Simulation summary

Calculations on oxygen-vacancy–nitrogen complex near the amorphous SiO₂/amorphous InGaZnO₄ interface (model no. 2) (in the amorphous InGaZnO₄, 0.5 Å away from interface 2) with HSE06 hybrid DFT (remark: one site in one model; a metastable level; the glass itself may hold the carrier; includes a wider rearrangement of the stack; this method missed its lab check) yield a transition level above valence band of amorphous InGaZnO4 (+4/+3) of 1.74 eV.

Calculations on interstitial O near the interface of amorphous HfO2 on amorphous InGaZnO4 (0.7 Å into the amorphous InGaZnO4 from interface 2, bonded to 1 Hf + 1 In + 1 O at charge +1, bonded to 2 Hf + 1 In at charge -2) with TASK (remark: one site in one model; the glass itself may hold the carrier; the same calculation in HSE06 missed its lab check) yield a transition level above valence band of amorphous InGaZnO4 (+1/0) of 0.79 eV.

Calculations on N_O near the a-Al₂O₃/a-InGaZnO₄ interface (d = 1.8 Å from interface 2 into a-InGaZnO₄, first shell 2 In / 2 Zn) with TASK (remark: one site in one model; a metastable level in HSE06; the glass itself may hold the carrier; includes a wider rearrangement of the stack; not converged with the cell's size; the same calculation in HSE06 missed its lab check) yield a transition level above valence band of amorphous InGaZnO4 (+2/+1) of 0.74 eV.